{"compound": "Au5FCl4", "space_group": "I4/mmm", "method": "DFT (r2SCAN)", "density ρ [g cm⁻³]": 6.880, "mean NN distance [Å]": 2.279, "a-axis length [Å]": 11.20, "cell length c [Å]": 4.408, "Au-site bond distance averaged over the first neighbor shell [Å]": 2.896}
{"compound": "Sr3ZnO4", "space_group": "Amm2", "method": "hybrid DFT (HSE06)", "density ρ [g cm⁻³]": 4.160, "lattice parameter b [Å]": 9.384}